Calculated properties

crystal & space group & system & functional & remark & result \\
\hline
AlN & - & silver-for-aluminum substitution, defect charge of -2 & HSE06 & from a small supercell, whose images affect the defect strongly & distance from Ag to N (the 3 nearest N) 2.21 Å; stretching force constant between Ag and N (the 3 nearest N) 5.7 eV/Å²; distance from Ag to N (the 4th nearest N) 2.22 Å; stretching force constant between Ag and N (the 4th nearest N) 4.9 eV/Å² \\
(001)-oriented polar orthorhombic Hf$_{0.5}$Zr$_{0.5}$O$_{2}$ (space group Pca2_1) between short-circuited (111)-oriented palladium electrodes & - & film thickness 8 cation planes, chemically ordered alloy, face-centered cubic palladium strained in-plane to match the film, atomically sharp interfaces, single-domain state, P measured from cubic fluorite & PBEsol with a finer k-mesh on r2SCAN+rVV10 geometries & the same calculation in HSE06 missed its lab check; the electrode is strained by up to 5.4% & electron barrier (interface that the polarization points away from) 2.18 eV; electron barrier (interface that the polarization points toward) 2.49 eV; hole barrier (interface that the polarization points away from) 1.86 eV; hole barrier (interface that the polarization points toward) 1.55 eV \\
*SiHF → *SiH + *F on t-MoSi$_{2}$(112) (tetragonal phase, Si-terminated) & - & - & optB88-vdW//rev-vdW-DF2 & the same calculation in rev-vdW-DF2 missed its lab check; the surface itself rearranges & activation barrier from the adsorbed reactant 0.60 eV \\
amorphous SiO$_{2}$ with 4.1×10¹⁴ OH/cm² & - & reaction Mo(CO)6 → Mo(CO)5* + CO at a full inhibitor layer of pivalic acid (bound by tBuCOOH + OH* → C5H9O2* + H2O; 2.8 per nm²), less one molecule per cell,, in-plane cell area 1.45 nm², pressure of the gas 10 Pa & transition-state theory on optB88-vdW//r2SCAN+rVV10 & not checked against measurements; one patch of a glass that a learned potential made; the slab has a lower form; with estimated vibrations & log10 of the rate constant of the reaction from the adsorbed state in s⁻¹ (250 °C) -0.3 \\
h-BN & - & molybdenum interstitial & DD-RSH-CAM & a lower state may be missing; less sure for a partly filled d or f shell; this method missed its lab check & transition level above valence band (0/-2) 6.41 eV; transition level below conduction band (0/-2) 0.32 eV \\
CH$_{3}$C(C)CH* → CH$_{3}$CC* + CH* on Al-terminated γ-TiAl(110) & - & - & harmonic transition-state theory on rev-vdW-DF2 & this method missed its lab check on barriers & log10 of the forward rate constant in s⁻¹ (200 °C) 8.1; log10 of the forward rate constant in s⁻¹ (300 °C) 8.9; log10 of the forward rate constant in s⁻¹ (400 °C) 9.4; log10 of the backward rate constant in s⁻¹ (300 °C, per site at unit coverages) 4.6 \\
beta-Si$_{3}$N$_{4}$ & - & phosphorus-for-nitrogen substitution, 3-fold Si-coordinated N site, mean distance 1.74 Å, total magnetic moment 1 μB for q = -1 and 0 μB for q = -2, metastable configuration for q = -2 & DD-r2SCAN & one charge is never the lowest (negative U); such values missed their lab check & relaxation energy (charge -1, from the geometry of charge -2) 1.98 eV; Huang Rhys factor (charge -1, from the geometry of charge -2) 38; effective phonon energy (charge -1, along the -1/-2 configuration coordinate) 48 meV; relaxation energy (charge -2, from the geometry of charge -1) 1.51 eV; Huang Rhys factor (charge -2, from the geometry of charge -1) 26; effective phonon energy (charge -2, along the -1/-2 configuration coordinate) 52 meV \\
Nb & - & Vac$_\text{Nb}$-mediated Al$_\text{Nb}$ diffusion, path: the lowest for long-range travel & r2SCAN & an unconfirmed saddle & migration barrier 0.79 eV \\
Ta(110) with 3.3 Br/nm² on the terrace & - & etch step *TaBr3 + *Br → TaBr4(g) (the Ta is an adatom, and takes Br from the terrace), lateral cell area of 1.23 nm² & r2SCAN+rVV10 & the open-shell product is less sure & zero-point correction to the reaction energy (to the separated products) -0.03 eV \\
SiI on Mo(321) & - & - & r2SCAN+rVV10//rev-vdW-DF2 & the same calculation in rev-vdW-DF2 missed its lab check & formation energy (against SiH4(g), HI(g) and H2(g)) -2.34 eV \\
tetragonal WSi$_{2}$ & I4/mmm & C11b structure, uniaxial tension along [100], all other stress components relaxed & r2SCAN & - & transverse strain (along [010], at 1% tensile strain) -0.2 %; transverse strain (along [010], at 2.5% tensile strain) -0.6 %; transverse strain (along [010], at 5% tensile strain) -1.1 %; transverse strain (along [010], at 7.5% tensile strain) -1.6 %; transverse strain (along [010], at 10% tensile strain) -2.2 %; transverse strain (along [010], at 12.5% tensile strain) -2.8 % \\
NH$_{3}$ overlayer on C54 TiSi$_{2}$(131) (mixed Si/Ti termination, a < b < c) & - & simulation cell of 1.11 nm² in the surface plane & harmonic free energies on RPBE//rev-vdW-DF2 & not checked against measurements; rough, and ignores reactions & equilibrium coverage (200 °C, under 10 Pa of NH3) 0.0 per nm²; equilibrium coverage (300 °C, under 10 Pa of NH3) 0.0 per nm²; equilibrium coverage (400 °C, under 10 Pa of NH3) 0.0 per nm² \\
atomic I adsorbate on the TaSi$_{2}$(10$\bar{1}$2) surface with Si termination & - & - & rev-vdW-DF2 & this method missed its lab check; the surface itself rearranges & adsorption energy (negative if bound) -2.78 eV; formation energy (against HI(g) and H2(g)) -1.65 eV \\
W solute at the (10$\bar{1}$3)[1$\bar{2}$10] symmetrical tilt grain boundary in hcp Ru & - & one solute per 0.67 nm² of boundary area & r2SCAN & this method missed its lab check & segregation energy from a substitutional site in bulk Ru (negative if bound) (most stable site) -0.28 eV \\
SO$_{2}$(OH) + H channel of gas-phase SO(OH)$_{2}$ dissociation & - & parent molecule: sulfurous acid & CCSD(T)//ωB97X-D3(BJ) & not checked against measurements & bond dissociation energy at 0 K 3.73 eV \\
Mg-substituted polar orthorhombic Hf$_{0.5}$Zr$_{0.5}$O$_{2}$ with Mg on 3.12% of cation sites and 1.56% of the O sites vacant to compensate it & - & Zr$_{16}$Hf$_{15}$MgO$_{63}$ SQS supercell, one configuration, matched to the polar phase's (111) plane at +2% biaxial strain, own lowest-energy orientation & HSE06 on r2SCAN+rVV10 geometries & not checked against measurements & highest filled level relative to the polar Pca21 film's (aligned at the anions) 0.00 eV; lowest empty level relative to the polar Pca21 film's (aligned at the anions) 0.00 eV \\
amorphous InGaZnO4 of low density (5.24 g/cm³) & - & In atom (with a share of the trapped electrons; neighbours O at 2.03, 2.19 and 2.20 Å; nearest metal In at 2.77 Å; 1.98 Å from the defect) at an O vacancy (charge 0; the missing O was bonded to 3 In and 1 Zn; nearest metals In at 1.5 Å, In at 2.0 Å, Zn at 2.8 Å, In at 2.8 Å and In at 3.3 Å) & LAK on r2SCAN geometries & such values missed their lab check, which had only other elements; a learned potential made the glass & quadrupole coupling C_Q of ¹¹⁵In -406 MHz; field-gradient asymmetry η 0.14 \\
a-In-Zn-O (In:Zn = 5:1) containing an O_i defect & - & where at net charge 0 the defect is a peroxide dumbbell, its two O ends bound to In at 2.11/2.17 Å and 2.12/2.16 Å respectively & HSE06 (relaxed in HSE06) & a learned potential made the glass; not checked against measurements, and a related check on crystals missed; one site in one model; includes a lasting rearrangement of the glass; a lower form of another sort isn't counted & transition level below conduction band (0/-1) -0.39 eV; transition level below conduction band (-1/-2) 1.29 eV; transition level above valence band (0/-1) 2.51 eV; transition level above valence band (-1/-2) 0.83 eV \\
amorphous In-Ga-Zn oxide (In:Ga:Zn = 4:2:3) & - & O atom (bonded to 1 In and 3 Zn; 3.90 Å from the defect) at an O vacancy (charge +2; the missing O was bonded to 3 In and 1 Ga; nearest metals In at 2.0 Å, In at 2.4 Å, In at 2.7 Å, Ga at 2.9 Å and In at 3.2 Å) & r2SCAN & such values missed their lab check; a learned potential made the glass & quadrupole coupling C_Q of ¹⁷O -2.13 MHz; field-gradient asymmetry η 0.11 \\
HBr on amorphous Al$_{2}$O$_{3}$ with 7.2 OH/nm² & - & coverage 0.90 per nm², reacted: split into Br (unbound) and H (on O), 1 Br-H bond opened & HSE06-D3//r2SCAN+rVV10 & not checked against measurements; one small patch, and a learned potential made the glass; the surface is metastable, as it has a lower form; other products may be lower & reactive adsorption energy from the gas (negative if exothermic) -1.53 eV \\
β-Ga$_{2}$O$_{3}$(001) slab in vacuum (6 cation layers, bulk space group C2/m) & - & Miller indices referred to a 12.2 × 3.0 × 5.8 Å cell, under -2% biaxial strain, clean surfaces & r2SCAN+rVV10 & not checked against measurements & mean bond length of O bound to 2 cations (at the surface) 1.82 Å; mean Bader charge of O bound to 2 cations (at the surface) -1.19 e; mean bond length of O bound to 3 cations (at the surface) 1.92 Å; mean Bader charge of O bound to 3 cations (at the surface) -1.28 e \\
wurtzite ZnS doped with 16.7% Ca on the cation sites & - & cell and ions relaxed to zero stress, one Zn$_{40}$Ca$_{8}$S$_{48}$ SQS cell, single ferroelectric domain & r2SCAN+rVV10 & not checked against measurements; functionals disagree widely & piezoelectric constant d33,f of a clamped film (along c) 10.34 pm/V \\
formation of the Si(SiH$_{3}$)Cl⁺/Cl⁻ ion pair in electron collisions with free Si(SiH$_{3}$)Cl$_{2}$ molecules & - & - & B2GP-PLYP-D3(BJ)//ωB97X-D3(BJ) & not checked against measurements & thermochemical threshold energy at 0 K 8.12 eV \\
single Mn atom on freestanding 1H-TaS$_{2}$ monolayer with an S divacancy formed by removing the top and bottom S atoms of one column & - & - & r2SCAN+rVV10 on rev-vdW-DF2 geometries & not checked against measurements; assumes that the spin changes freely; noisy, as this method makes the sheet falsely magnetic & barrier to pass through the sheet from where it lands 2.40 eV \\
Zr adatom on the Al/Zr-terminated (100) surface of Cu3Au-type Al$_{3}$Zr & - & ideal surface with the energetically preferred termination & r2SCAN & not checked against measurements; may include the magnetism of the slab's underside; uses lower magnetic states in which it wasn't relaxed & effective formation energy (against the bulk, stoichiometric crystal at 300 °C) 2.91 eV \\
bare NiSi(010), in the setting Pnma, whose b is the shortest axis & - & C atom (in C8H13Pt; bonded to 3 H and Pt; C-Pt 2.07 Å) of reacted Pt(MeCp)Me3 (split into C8H13Pt (on Si) and CH3 (on Si)), coverage 0.89 per nm² & RPBE ΔSCF on r2SCAN+rVV10 geometries & not checked against measurements; the thin slab distorts; the surface is metastable, as it has a lower form; other products may be lower & core-level C 1s binding-energy shift (relative to C bonded to 3 H and Pt in gaseous Pt(MeCp)Me3, after adding the adsorbate-free surface's work function) -0.72 eV \\
non-crystalline In-Ga oxide of metal composition In:Ga = 1:1 & - & O atom (bonded to 1 In and 2 Ga; to 2 In and 2 Ga without the defect; 2.27 Å from the defect) at an O vacancy (charge +2; the missing O was bonded to 1 In and 2 Ga; nearest metals Ga at 1.8 Å, In at 2.3 Å, Ga at 2.7 Å, Ga at 2.8 Å and In at 3.2 Å) & r2SCAN & such values missed their lab check; a learned potential made the glass; includes a lasting rearrangement of the glass & quadrupole coupling C_Q of ¹⁷O -3.56 MHz; field-gradient asymmetry η 0.87 \\
an isolated pair of neutral Ag and Pt atoms & - & lowest electronic state found, head-on collision, by centre-of-mass energy & scalar-relativistic r2SCAN & not checked against measurements; lacks spin-orbit coupling, which matters here & distance of closest approach (at 1 eV) 1.967 Å; distance of closest approach (at 3 eV) 1.879 Å; distance of closest approach (at 10 eV) 1.707 Å; distance of closest approach (at 30 eV) 1.495 Å; distance of closest approach (at 100 eV) 1.231 Å \\
the aqueous conversion of [FeCl4]⁻ (tetrahedral, sextet) to [FeCl4(H2O)]⁻ (trigonal bipyramidal, sextet) & - & balanced by liquid water & LC-ωPBE-D3(BJ)/SMD//B3LYP-D4 with no outer waters & not checked against measurements & standard Gibbs energy change at 25 °C 31.6 kJ/mol \\
monoclinic ScAl$_{7}$N$_{8}$ & Cm & lanthanum-for-aluminum substitution, atomically ordered alloy, substitution at the 2a Wyckoff site, 4 neighbouring N atoms, average site–N distance 1.91 Å & HSE06 & - & distance from the La atom to its nearest neighbour, N (charge +1) 2.27 Å; displacement of the La atom from the lattice site (charge +1) 0.18 Å; distance from the La atom to its nearest neighbour, N (charge 0) 2.29 Å; displacement of the La atom from the lattice site (charge 0) 0.03 Å; distance from the La atom to its nearest neighbour, N (charge -1) 2.29 Å; displacement of the La atom from the lattice site (charge -1) 0.15 Å \\
gas-phase dissociative electron attachment e⁻ + Hf(CH2tBu)Cl3 → HfCl3 + CH2tBu⁻ & - & - & PBE0-D3(BJ)//ωB97X-D3(BJ) & not checked against measurements & thermochemical threshold energy at 0 K 3.23 eV \\
OSG network (SiCOH) of composition Si$_{32}$C$_{16}$O$_{48}$H$_{32}$ whose bridging units are 25% CH$_{2}$ & - & one CH4 molecule, guest stationary in the most stable position of one cell, its centre 2.81 Å from the nearest atom of the empty glass, nearest guest–host pair H–H at 2.49 Å & r2SCAN+rVV10 & the glass is a bond-switching model & harmonic wavenumber of the guest with the glass held still (13th highest mode) 80 cm-1 \\